DFT results

r²SCAN predicts that YAu2Al3 in P6/mmm has an absorptive part of the interband relative permittivity at 0.5 eV of 35, an absorptive part of the interband relative permittivity at 0.75 eV of 42, an absorptive part of the interband relative permittivity at 1 eV of 39, an absorptive part of the interband relative permittivity at 1.25 eV of 31, an absorptive part of the interband relative permittivity at 1.5 eV of 25 and an absorptive part of the interband relative permittivity at 2 eV of 20.
r²SCAN shifted to the HSE06 gap gives TbCu(SO4)(OH)3 in Pnma a refractive index na at 589 nm of 1.63, a b-axis refractive index at 589 nm of 1.66 and a refractive index for 589 nm light polarised parallel to the c-axis of 1.67.
r²SCAN predicts that Hf4Ni2Ga5 in P2/m has a resistivity–mean free path product along the worst axis of 24.5 ×10⁻¹⁶ Ω m².
r²SCAN gives Ta4GaC2S in P-6m2 an absorptive part of the interband relative permittivity at 0.5 eV of 55, an absorptive part of the interband relative permittivity at 0.75 eV of 68, an absorptive part of the interband relative permittivity at 1 eV of 47, an absorptive part of the interband relative permittivity at 1.25 eV of 38, an absorptive part of the interband relative permittivity at 1.5 eV of 25 and an absorptive part of the interband relative permittivity at 2 eV of 16.